Simulation summary

## Cd4SiGeO8 in F-43m, on the lattice of Zn4SiGeO8
DFT-HSE06 results
calculated energy band gap: 3.9 eV

## YNbO4 in I41/amd
HSE06+BSE results
E_B of the lowest-lying direct exciton: 0.832 eV
lowest bright exciton energy: 5.032 eV
n(589 nm) with excitonic effects: 2.053

## TiFe2Cr in P4/mmm
WC results
total magnetic moment per atom: 0.5 μB/atom

## monoclinic Mn3CrAl2B4 (manganese chromium aluminum boride) in No. 8
DFT-PBEsol results
avg. distance from Mn to its 6 NNs: 2.139 Å
avg. distance from Cr to its 6 NNs: 2.131 Å

## ScNbSn in P4/nmm
r2SCAN+rVV10 results
electronic density of states near the Fermi level (within about 0.4 eV): 0.761 states/eV per atom

## orthorhombic RbNa2AgSO in No. 31
DFT-r2SCAN results
crystallographic density D_x: 3.301 g/cm3
mean nearest-neighbour distance: 2.342 Å
length of lattice vector a: 4.296 Å
b-axis length: 6.212 Å
unit-cell edge length c: 10.83 Å
avg. distance from O to its 4 NNs: 2.253 Å

## trigonal Zr-Ta-Rh compound ZrTa2Rh9 in No. 164
DFT-PBEsol results
electronic density of states near the Fermi level (within about 0.4 eV): 0.682 states/eV per atom

## trigonal B2NP in No. 156
DFT-PBEsol results
E_form: -0.3 eV atom⁻¹